Simulation summary

Sb4TeSe3Cl4 (P3m1), on the lattice of Sb4TeSe3Br4 / DFT-LDA / average electron effective mass: 0.22 m_0